At the r2SCAN meta-GGA level, Cu$_3$Si (tricopper silicide) [Pmmm, orthorhombic] shows a perceptual lightness L* of 85, an a* (CIELAB colour) of 0.00, a b* value of 3 and a CIELAB chroma C* of 3.

According to r2SCAN meta-GGA, Ba$_2$RhRuO$_6$ [C2/m, monoclinic] has a magnetic moment per atom of 0.30 μ_B/atom.

According to r²SCAN+rVV10, Rb2TiBr2Cl4 [I4/mmm] has a cell volume per atom of 28.2 Å³ per atom.

At the HSE06 hybrid DFT level, CaCoF$_5$ [C2/c, monoclinic] shows a size of the largest magnetic moment inside any cobalt atomic sphere of 3.17 μB and a size of the largest magnetic moment inside any fluorine atomic sphere of 0.15 μB.

At the r2SCAN meta-GGA level, Mg$_2$VNi$_3$Sb$_3$ [Cc, monoclinic] shows a magnetic moment per atom of 0.00 μ_B/atom.

According to r2SCAN meta-GGA, Cu$_2$AuAl [I4/mmm, tetragonal] (remark: metallic, and in good metals electrons carry most of the heat) has a Pugh's ductility index (B/G) of 3.84, a speed of longitudinal sound waves of 4.39 km/s, a shear wave velocity of 1.93 km/s, an average sound speed v$_{avg}$ of 2.18 km/s, a Debye temperature of 272 K and a minimum lattice contribution to the thermal conductivity of 0.81 W/mK.

At the r2SCAN meta-GGA level, Ti$_4$CrBi$_2$ [I4/mcm, tetragonal] shows a cell volume per atom of 20.2 Å³ per atom.

According to r2SCAN meta-GGA, La5CuPb3 [P63/mcm] has a 6s orbital population per Pb atom (occupied states) of 1.5, a normalized first moment of the occupied Pb 6s projected density of states about E$_F$ of -8.28 eV, a 6p orbital population per Pb atom (occupied states) of 3.0 and a normalized first moment of the occupied Pb 6p projected density of states about E$_F$ of -1.46 eV.